At the HSE06 (on a learned potential's structures, which DFT didn't relax again where its forces were small, with any size correction from that potential's own relaxations, and in HSE06's lattice) level, NiTa2O6 (P42/mnm) (ion: O, by: vacancy, directions: 3) (remark: here with no correction for the supercell's size) shows an O vacancy migration barrier for 3D diffusion (HSE06) of 1.56 eV.